Computed values

* TaNbTe (space group P4/nmm, #129): r²SCAN+rVV10 magnetic moment 0.00 μB per atom
* NaBeSb (space group P$\bar{6}$m2, #187): HSEsol magnetic moment 0.00 μB per atom
* Na$_{3}$Cu$_{4}$O$_{8}$ (space group P$\bar{1}$, #2): r2SCAN meta-GGA magnetic moment 0.07 μB per atom
* CoFeReO$_{6}$ (space group P4$_{2}$nm, #102): r²SCAN+U magnetic moment 0.00 μB per atom
* La$_{3}$AlO (space group Pm$\bar{3}$m, #221): DFT (PBEsol) magnetic moment 0.00 μB per atom
* DyIrCuGe2 (space group P4/nmm): DFT (PBE) (remark: 4f moments left out) magnetic moment 0.00 μB per atom
* K$_{4}$V$_{2}$O$_{7}$ (space group P1, #1): r2SCAN meta-GGA magnetic moment 0.00 μB per atom
* Ca2CoO3 (space group Fddd): r²SCAN+U (remark: the magnetic order is undecided) magnetic moment 0.50 μB per atom